Computed values

Within DFT (r2SCAN), strontium gallium silicide (SrGaSi) in P6̄m2 is found to have a volume of 24 Å³ per atom.